First-principles data

a-InGaZnO4 (cooling rate 3 K/ps), O atom (neighbours Ga at 1.88 Å (which has 5 O), Zn at 1.97 Å (4 O), Zn at 2.12 Å (4 O), Zn at 2.13 Å (4 O)), pristine structure from quench run 1, 1 eV line broadening, absolute energy scale set by the measured peak of ZnO
functional: LAK with a full core hole on r2SCAN geometries
remark: not checked against measurements; a learned potential made the glass
peak cross-section of the O K-edge absorption (1st of 4 peaks): 1.39 Mb
peak cross-section of the O K-edge absorption (2nd of 4 peaks): 0.79 Mb
peak cross-section of the O K-edge absorption (3rd of 4 peaks): 0.50 Mb
peak cross-section of the O K-edge absorption (4th of 4 peaks): 0.39 Mb